Computed values

compound	space group	system	method	remark	result	observed
HP2-SiS2	-	rhenium incorporated on the silicon sublattice (site 3 of 3), 1 out of 12	PBEsol	doubtful	theoretical maximum gap around the Fermi energy 0.984 eV	-
CaGe3S4	Pm	scandium incorporated on the calcium sublattice, 1 out of 4	HSE06	-	theoretical maximum gap around the Fermi energy 0.983 eV; theoretical HOMO-LUMO gap 0.000 eV	-
ScYO3	Pnma	cadmium incorporated on the scandium sublattice, 1 out of 8	HSE06	-	theoretical maximum gap around the Fermi energy 4.859 eV; theoretical HOMO-LUMO gap 0.494 eV; total spin moment m_s of the cell 1 Bohr magnetons; maximum local spin moment 0.258 Bohr magnetons	ScYO3 (phase not stated): band gap = 5.8 eV (film, co-sputtered on Ge)
Hg6CdBeSe8	P-42m	neutral selenium monovacancy (next to 1 Cd and 3 Hg), 32-atom supercell	GW (G0W0@PBEsol)	-	theoretical maximum gap around the Fermi energy 0.696 eV; theoretical HOMO-LUMO gap 0.696 eV	-
SnPb4S4Se	C2/m	-	HSEsol	-	theoretical maximum gap around the Fermi energy 0.481 eV; theoretical HOMO-LUMO gap 0.481 eV	-
Sn2GeSiO8	Imm2	neutral oxygen monovacancy (site 1 of 4), 36-atom supercell	r2SCAN	-	theoretical maximum gap around the Fermi energy 2.001 eV; theoretical HOMO-LUMO gap 2.001 eV	-
cubic V2ZrO7	Pa-3	-	MS1	-	theoretical maximum gap around the Fermi energy 3.062 eV; theoretical HOMO-LUMO gap 3.062 eV	optical gap = 2.05 eV (ceramic, 298 K, UV-vis absorption)
Zn7S3Se4	R3m	bismuth incorporated on the selenium sublattice (site 2 of 4), 1 out of 12	sX-LDA	doubtful: a missing or small moment may come from starting with too little spin, or none	theoretical maximum gap around the Fermi energy 1.049 eV; total spin moment m_s of the cell 0.000 Bohr magnetons; maximum local spin moment 0.000 Bohr magnetons	-